HSE run on BaAg2AlSe4 in No. 23 (remark: doubtful: it includes the strain energy of another functional's geometry) finished: E_f = -1.0 eV per atom
GGA-PBEsol run on L12 MnNi3, Pd_Ni, 1/24 substitution finished: density of states within about 0.4 eV of the Fermi energy = 1.143 states/eV per atom, spin polarization ratio near the Fermi energy = 15.76 %, total spin moment per cell = 37.16 μ_B, max. atomic spin moment m_s = 3.112 μ_B
vdW-DF-cx run on CuNb2Se6 in No. 12, 2D form, 2L finished: density of states within about 0.2 eV of the Fermi energy = 0.364 states/eV per atom
r²SCAN run on Cu2HfS2Se in No. 12 finished: m_e* = 0.79 m₀